surface reaction HCHO_ads → CH₂_ads + O_ads on Ir(111) with 7.8 × 10¹⁴ cm⁻² of preadsorbed Cl, 1.03 nm² of surface per periodic cell | rev-vdW-DF2 (remark: not checked against measurements; the layer rearranges into a higher form than its reference, and a lower one may exist; an adsorbed state may be short-lived; the search may have missed a lower arrangement of the layer) | reaction energy for separately adsorbed reactants and products 0.76 eV
reaction Al(N(CH3)2)(EtCp)* → Al(N(CH3)2)* + (EtCp)* on Al-terminated Ni2Al3(10-11) | rev-vdW-DF2 (remark: this method puts whole depositions too far uphill) | reaction energy for separately adsorbed reactants and products -0.30 eV
bare TaC(100), etch step ClF3(g) → Cl (on 1 Ta) + 3 F (each on 1 Ta) (ClF3 breaking its Cl-F bond), 1.29 nm² cell | RPBE//r2SCAN+rVV10 (remark: not checked against measurements) | energy of the product relative to the separated reactants -11.93 eV
elementary step CH₂CC* + * → CHCC* + H* on NiAl(100) with Al termination | RPBE//rev-vdW-DF2 (remark: not checked against measurements) | reaction energy for separately adsorbed reactants and products -0.11 eV
the reaction Pt(CH3)3(Cp)* → Pt(CH2)(CH3)2(Cp)* + H* on Pt(111) | r2SCAN+rVV10//rev-vdW-DF2 (remark: this method puts whole depositions too far uphill; an adsorbate's ring lies on the surface, and has nearly left its metal) | reaction energy for separately adsorbed reactants and products -1.94 eV
surface reaction SiBr₃CH₃* → SiBr₃* + CH₃* on tetragonal MoSi₂(110) (Mo/Si termination) | RPBE//rev-vdW-DF2 (remark: not checked against measurements) | reaction energy for separately adsorbed reactants and products 0.49 eV
the reaction CHNH2* → NH2* + CH* on Al/Ru-terminated RuAl(110) | rev-vdW-DF2 (remark: not checked against measurements) | reaction energy for separately adsorbed reactants and products -0.67 eV
reaction AlH2(Cp)* → AlH(Cp)* + H* on Al-terminated D023-ZrAl3(110) | r2SCAN+rVV10//rev-vdW-DF2 (remark: this method puts whole depositions too far uphill) | reaction energy for separately adsorbed reactants and products 0.24 eV
bond scission in adsorbed CH₃CH₂CH₂CH₃ yielding CH₃CH₂CH₂CH₂* + H* on the Si/Ti-terminated (131) plane of the C54 polymorph of TiSi₂ (Miller indices for a < b < c) | RPBE//rev-vdW-DF2 (remark: not checked against measurements) | reaction energy for separately adsorbed reactants and products 0.37 eV
uncovered amorphous Al₂O₃ surface, ligand transfer O* + NbCl5 → O-NbCl4* + Cl*, which hands Cl to a top Al atom (originally bonded to 3 O), simulation cell with a 1.11 nm² cross-section parallel to the surface | rev-vdW-DF2//r2SCAN+rVV10 (remark: not checked against measurements; a halogen has also taken the site of a surface O; one patch of a glass that a learned potential made) | reaction energy relative to the separated reactants, at the most favorable site found -2.71 eV
diamond(111), with one H on each top C atom, etch step (*C)3CH + F(g) → (*C)3C• + HF(g) (F• taking H), 0.88 nm² cell | r2SCAN+rVV10 (remark: not checked against measurements) | energy change of reaction, separated reactants to products after desorption -1.61 eV | reaction energy from the separated reactants to the adsorbed products, before desorption -2.10 eV | desorption energy (E_des) of the gas-phase product 0.49 eV
elementary step SiHCl₃* → SiCl₃* + H* on the Si termination of Mo₃Si(110) at 14.8 nm⁻² F precoverage, 1.35 nm² of surface per periodic cell | r2SCAN+rVV10//rev-vdW-DF2 (remark: not checked against measurements; the surface itself rearranges; the layer rearranges into a lower form than its reference; the layer rearranges into a higher form than its reference, and a lower one may exist; the layer has a lower arrangement that the search missed; may include a further rebuilding of the surface) | reaction energy for separately adsorbed reactants and products -0.23 eV
otherwise bare Ge(001)-(2×1), reaction SiHCl2* → SiCl2* + H* (decomposition of an adsorbed fragment; the group's H moves to a surface Ge atom that is bonded to its site, and its Si atom bonds to a surface Ge atom that is bonded to its site) at neighbouring atoms of two dimers in one row (Ge-SiHCl2 and Ge-H), cell cross-section 2.56 nm² parallel to the surface | rev-vdW-DF2//r2SCAN+rVV10 (remark: not checked against measurements; the reference surface relaxed to a lower form) | ΔE_rxn 0.19 eV | reaction energy into the product at the optimal site identified -0.08 eV
H₂* → 2 H* on Si-terminated tetragonal WSi₂(112) with 9.6 N atoms per nm² preadsorbed, 1.24 nm² of surface per periodic cell | r2SCAN+rVV10//rev-vdW-DF2 (remark: not checked against measurements; the surface itself rearranges; the layer rearranges into a lower form than its reference; the layer has a lower arrangement that the search missed; may include a further rebuilding of the surface) | reaction energy for separately adsorbed reactants and products -2.71 eV
hydroxylated rutile SnO2(110), with 4.7 terminal OH and 4.7 bridging OH per nm², reaction O-ZnMe* + H2O → O-Zn(OH)* + CH4 (co-reactant's ligand exchange; following O-H* + ZnMe2 → O-ZnMe* + CH4; the grafted Zn is bonded to one O and one OH of the surface), 1.29 nm² cell | rev-vdW-DF2//r2SCAN+rVV10 (remark: not checked against measurements; other bonds change too; sensitive to the slab's thickness) | energy change on going from the separated reactants to the separated products -0.75 eV | reaction energy from separated reactants to adsorbed products, before desorption -0.97 eV | E_des of the gaseous product 0.21 eV
amorphous SiOₓ with x = 1.75 (modelled as Si40O70), reaction Si-Si + HBr → Si-Br + H-Si of one molecule with one Si-Si bond, at one 2.3 Å bond picked for a low product, with the attacked Si bonded to 3 O and 1 Si, and the leaving Si to 3 O and 1 Si at angles of 110°, 110° and 111° to the bond | r2SCAN+rVV10 (remark: this method missed its lab check on reaction energies; the glass is a bond-switching model) | energy of reaction from the separated gas molecule and glass, negative when energetically favored -0.75 eV
reaction Co(tmeda)Cl2* + AlH3* → Co(tmeda)Cl* + AlH3Cl* on Co(0001), tmeda: tetramethylethylenediamine | rev-vdW-DF2 (remark: this method puts whole depositions too far uphill; a bond is so stretched that an adsorbate may be little more than its pieces; a pose with a barely broken bond is lower) | reaction energy for separately adsorbed reactants and products -0.81 eV
amorphous SiOₓ with x = 1.5 (modelled as Si44O66), reaction Si-O + H2 → Si-H + H-O of one molecule with one Si-O bond, at one 1.65 Å bond picked for a low product, with the attacked Si bonded to 2 O and 2 Si, and the leaving O to 2 Si at an angle of 153° to the bond | rev-vdW-DF2 on r2SCAN+rVV10 geometries (remark: the same calculation in r2SCAN+rVV10 missed its lab check on reaction energies; the glass is a bond-switching model) | energy of reaction from the separated gas molecule and glass, negative when energetically favored 0.62 eV
reaction Hf(CH3)(NH3)Cp2* → Hf(CH3)Cp2* + NH3* on Hf/N-terminated HfN(100) | RPBE//rev-vdW-DF2 (remark: this method puts whole depositions too far uphill) | reaction energy for separately adsorbed reactants and products -0.49 eV
the reaction CoCl2* → CoCl* + Cl* on Co/Si-terminated CoSi(100) precovered with 3.4 N(CH3)2 per nm², 1.17 nm² cell | optB88-vdW//rev-vdW-DF2 (remark: this method puts whole depositions too far uphill) | reaction energy for separately adsorbed reactants and products -0.68 eV
formation of SiH₃* and Br* from adsorbed SiH₃Br on (010)-oriented ScSi with Sc/Si surface termination (Miller indices for c < a < b) | optB88-vdW//rev-vdW-DF2 (remark: not checked against measurements) | reaction energy for separately adsorbed reactants and products -1.29 eV
GaN(10-10), with one NH2 on each top Ga and one H on each top N, etch step *Ga + *NH + HCl(g) + H2O(g) → *Ga-Cl + *NH-H + H2O(g) (HCl splitting its H-Cl bond over Ga and NH, with H2O as the proton's relay), 0.99 nm² cell | HSE06-D3(BJ)//r2SCAN+rVV10 (remark: not checked against measurements) | ΣE(isolated products) − ΣE(isolated reactants) 0.86 eV
Si(111), with one H on each top Si atom, etch step (*Si)2SiI2 + HI(g) → (*Si)SiI3 + *SiH (HI breaking the Si-Si back bond; once the site has reacted with 1 HI), 1.15 nm² cell | r2SCAN+rVV10 (remark: not checked against measurements; other bonds change too) | energy change on forming the product from the separated reactants 1.34 eV
non-crystalline Ta₃N₅, reaction Ta-N + HCl → Ta-Cl + H-N of one molecule with one Ta-N bond, breaking one 2 Å bond, chosen for its low saddle-point energy, between an attacked Ta with 5 N ligands and a leaving N linking 3 Ta at 113° and 137° to the bond | r2SCAN on r2SCAN+rVV10 geometries (remark: the same calculation in r2SCAN+rVV10 missed its lab check on reaction energies; a learned potential made the glass; other bonds change too; the search is unsure in glasses with a metal; the molecule splits at another bond first; the attacked bond doesn't fully break) | energy of reaction from the separated gas molecule and glass, negative when energetically favored 0.21 eV